| crystal | space group | case | functional | remark | result | measured |
|---|---|---|---|---|---|---|
| ScTaB4 | Pbam | - | r2SCAN | - | modulus of rigidity 177 GPa; E 420 GPa | - |
| TcZr8(11-23) slab | R-3 | - | r2SCAN | - | surface formation energy 1.76 J m-2 | - |
| Al3CuP2Se2 | P-4m2 | - | r2SCAN+rVV10 | - | crystal density 3.63 g/cm3; energy above the convex hull of competing phases 6 meV per atom; energy of cohesion 4.21 eV/atom | - |
| BaSr2PbTe4 | Cmmm | - | r2SCAN | - | modulus of rigidity 21 GPa; E 53 GPa | - |
| W4V | R-3m | - | r2SCAN | - | crystal density 17.00 g/cm3; energy above the convex hull of competing phases -3 meV per atom; energy of cohesion 7.39 eV/atom; DOS at E_F 0.39 per eV per atom | - |
| Ti3O5 | Cc | - | r2SCAN+U | - | crystal density 4.25 g/cm3; energy above the convex hull of competing phases -8 meV per atom | Ti3O5 (β): density 4.29 g/cm³ |
| P2S3(010) slab | Pnn2 | - | r2SCAN+rVV10 | - | valence band maximum below the vacuum level 6.14 eV | - |
| Sn4MgTe5 | C2/m | temperature: 600, bands: hse06, carriers: holes, doping: 19 | perturbation theory (r2SCAN) | - | ε_inf specified in the AMSET settings 31.5 | - |
| Mg2PbN | R-3m | (01-12) surface | r2SCAN | - | surface formation energy 0.68 J m-2 | - |
| CsBa7Ta4Nb4O24 | P4mm | - | r2SCAN | - | enthalpy of formation -3.09 eV/atom | - |
| NbTi2BiK2O9 | Pmm2 | - | r2SCAN | - | crystal density 5.36 g/cm3; energy above the convex hull of competing phases 4 meV per atom; energy of cohesion 5.73 eV/atom | - |
| La3Cu4ScO8 | P63/mmc | - | r2SCAN | - | crystal density 5.25 g/cm3; energy above the convex hull of competing phases 76 meV per atom; energy of cohesion 5.86 eV/atom | - |
| MnAc2O4 | P42/ncm | - | r2SCAN+U | - | enthalpy of formation -3.16 eV/atom | - |
| NiGd3Sb3 | Imm2 | - | r2SCAN | - | enthalpy of formation -1.16 eV/atom | - |
| Cs2PdC2 | P-3m1 | - | r2SCAN | - | crystal density 4.46 g/cm3; energy above the convex hull of competing phases 1 meV per atom; energy of cohesion 4.19 eV/atom | - |
| Mg2SrAs2 | P-3m1 | - | r2SCAN+rVV10 | - | net spin moment 0.00 μ_B/atom | - |
| LiBTe2 | I-42d | - | r2SCAN+rVV10 | - | bulk modulus K 44 GPa | - |
| CaNaCsI4 | Pnma | temperature: 300 | Boltzmann equation in PET-MAD, on a structure that the potential relaxed and DFT didn't | - | direction-averaged lattice thermal conductivity at 300 K from the phonon BTE with a machine-learning interatomic potential 0.37 W m-1 K-1; κ_L along the highest-κ_L direction (BTE, MLIP, 300 K) 0.61 W m-1 K-1; lowest directional lattice thermal conductivity at 300 K from the Boltzmann transport equation with a machine-learning interatomic potential 0.22 W m-1 K-1; highest-to-lowest directional ratio of lattice thermal conductivity κ_l at 300 K obtained by solving the BTE with a machine learning potential (MLP) 2.71; direction-averaged LTC in the isotopically pure limit at 300 K (MLP-based phonon BTE) 0.37 W m-1 K-1; phonon ⟨Γ/ω⟩ at 300 K (MLIP, BTE) 5.60 % | - |
| P4Se3 | R3m | - | r2SCAN | - | mean atomic volume 29.4 Å³ per atom | - |
| Be2PN3 | Cc | - | evGW0 | - | calculated bandgap energy 5.96 eV | - |
| Ti4N3 | P2/c | - | r2SCAN | - | calculated bandgap energy 0.00 eV | - |
| PtIrHfScSb2 | R3m | - | r2SCAN+rVV10 with the gap of HSE06, with independent particles | - | extinction coefficient κ of the film at a wavelength of 248 nm 2.03; film refractive index at 248 nm 2.89 | - |
| SrC6H | P-6m2 | - | r2SCAN | - | enthalpy of formation -0.17 eV/atom | - |
| Os8Hf7Sc | Pm-3m | spin-orbit: if heavy | the Boltzmann equation for a metal (r2SCAN, scaled by Ziman's formula, with PBEsol's spin-orbit correction) | - | phonon contribution to the resistivity at 77 K from Ziman's formula with the r2SCAN functional and any spin-orbit coupling (SOC) correction 0.55 micro-ohm cm | - |
| ordered In0.5Ga0.375Al0.125 | I4/mmm | - | r2SCAN+rVV10 | - | crystal density 6.68 g/cm3; energy above the convex hull of competing phases 132 meV per atom; energy of cohesion 2.79 eV/atom; DOS at E_F 0.41 per eV per atom | - |
| Y2O2S | P63/mmc | wavelength: 266, thickness: 1000, diameter: 30, bias: 2, gap: HSE06, bands: semilocal | a photodiode's simulation (drift-diffusion, with HSE06's gap and AMSET on r2SCAN's bands) | - | bandwidth (BW) as a photodiode 8.64 GHz; quantum efficiency under 266 nm illumination 92 %; bandwidth-efficiency product 7.97 GHz; saturation photocurrent density 2419.5 A/cm² | - |
| ZrScN2 | R-3m | - | anisotropic Eliashberg theory in r2SCAN | - | T_c (anisotropic Eliashberg, r2SCAN) 3.5 K | - |
| Sr4Ge3N2 | P21/m | - | r2SCAN+rVV10 | - | enthalpy of formation -0.82 eV/atom | - |
| Sr2NiTaO6 | I4/m | - | r2SCAN+U | the magnetic order is undecided | net spin moment 0.00 μ_B/atom | - |
| Ga2HgSe2 | R-3m | - | r2SCAN+rVV10 | - | bulk modulus K 27 GPa | - |
| CdGa6As4Se4 | F-43m | - | r2SCAN+rVV10 | - | modulus of rigidity 31 GPa; E 79 GPa | - |
| Rb3TaO5 | P21/c | - | r2SCAN0 | - | net spin moment 0.00 μ_B/atom | - |